DFT results

With optB88-vdW//r²SCAN+rVV10, we obtain for bis(acetylacetonato)dioxomolybdenum adsorbed on a full inhibitor layer of butanethiol (bound by BuSH → C4H9S* + ½ H2; 5.6 per nm²) on TiN(100) (clean surface) (A = 1.78 nm² per cell) (remark: not checked against measurements; its electronic state is in doubt; the reference layer relaxed to a lower form) a molecular adsorption energy (negative if bound) of -0.83 eV.